Q: What does HSE06+D3(BJ) give for an ultrathin sheet of Nb3ReSe8 in No. 8 (1L)?
A: The maximum site-projected spin moment is 0.688 μB.

Q: What does HSE12 give for TiTa3W2N6 in P3m1?
A: The maximum site-projected spin moment is 0.299 μB.

Task: estimate the HSE result for a VO2(100) slab in No. 87 (thickness t = 5.0 Å).
Answer: maximum site-projected spin moment 1.280 μB

Q: What does r²SCAN give for N incorporated on the O sublattice (site 2 of 4) in MgZrTa2O8 in No. 3 (site fraction 1/16) (remark: doubtful: differences from other cells or methods may come from unequal k-meshes, smearings or other settings)?
A: The maximum site-projected spin moment is 0.666 μB.

Task: estimate the r²SCAN result for Sn substituting for As (site 1 of 3) in Pb2As3O6Br in P21/m (1 in 12) (remark: doubtful: differences from other cells or methods may come from unequal k-meshes, smearings or other settings).
Answer: maximum site-projected spin moment 0.133 μB

Q: What does mBEEF give for Sr3CaIrO6 in No. 167?
A: The maximum site-projected spin moment is 0.611 μB.

Task: estimate the HSE result for a (10-10)-oriented slab of RbVBr3 (ca. 13 Å thick, outermost rubidium exchanged for sodium).
Answer: maximum site-projected spin moment 2.663 μB

Q: What does r2SCAN+rVV10 give for the (001) surface of CrBr2 in P42/mnm (9.4 Å film)?
A: The maximum site-projected spin moment is 3.821 μB.

Q: What does PBEsol+D3(BJ) give for Al incorporated on the Si sublattice in BaSi2TeO8 in No. 12 (site fraction 1/6) (remark: doubtful: differences from other cells or methods may come from unequal k-meshes, smearings or other settings)?
A: The maximum site-projected spin moment is 0.438 μB.

Q: What does HSE give for FeIr3 in Pm-3m (remark: doubtful)?
A: The maximum site-projected spin moment is 3.638 μB.

Q: What does HSE give for a Cs4RuO4(100) slab in No. 87 (thickness t = 12.8 Å) (remark: not the ground state)?
A: The maximum site-projected spin moment is 1.172 μB.

Task: estimate the TM result for TiVO3 in No. 155.
Answer: maximum site-projected spin moment 1.891 μB

Task: estimate the HSE result for a La2CoNiO6(11-20) slab in No. 148 (thickness t = 8.1 Å).
Answer: maximum site-projected spin moment 2.868 μB

Task: estimate the rVV10 result for an ultrathin sheet of HMnCl3 in No. 2 (2-layer slab) (remark: not the ground state).
Answer: maximum site-projected spin moment 4.458 μB

Q: What does r²SCAN give for Sc5TiIn6 in No. 71?
A: The maximum site-projected spin moment is 1.454 μB.

Q: What does r2SCAN+rVV10 give for LiRuBi2O6 in No. 14 (remark: not the ground state)?
A: The maximum site-projected spin moment is 1.668 μB.

Q: What does HSE give for a NbFe2In(110) slab in No. 225 (thickness t = 8.6 Å)?
A: The maximum site-projected spin moment is 3.203 μB.

Task: estimate the rVV10 result for W2MoVTe8 in No. 156 (remark: doubtful: the moment doesn't fit the electron count, so bands are partly filled on this k-mesh).
Answer: maximum site-projected spin moment 1.024 μB

Task: estimate the r²SCAN result for Eu3B2O6 in No. 167.
Answer: maximum site-projected spin moment 6.567 μB

Q: What does HSE give for an orthorhombic YFeO3(001) slab in No. 62 (thickness t = 10.3 Å) (remark: doubtful: the run may have ended in a false, metastable or unconverged electronic or spin state)?
A: The maximum site-projected spin moment is 3.913 μB.

Q: What does HSE give for a neutral missing N atom in K2NaAg3C6N6 in No. 162 (36-atom simulation cell) (remark: doubtful: differences from other cells or methods may come from unequal k-meshes, smearings or other settings)?
A: The maximum site-projected spin moment is 1.682 μB.

Q: What does LAK give for InFeTa2O8 in No. 8?
A: The maximum site-projected spin moment is 4.176 μB.

Q: What does r²SCAN give for alpha-Cu2As2O7 (remark: not the ground state)?
A: The maximum site-projected spin moment is 0.729 μB.

Q: What does PBEsol+SOC give for the (010) surface of TbHO2 in P21/m (7.3 Å film)?
A: The maximum site-projected spin moment is 5.783 μB and the largest orbital moment magnitude on any atom is 1.615 μB.